According to rMS-RPBEl, ordered Sc₀.₅In₀.₂₅Al₀.₂₅N (space group R3̄m) has an energy of formation of -0.99 eV per atom.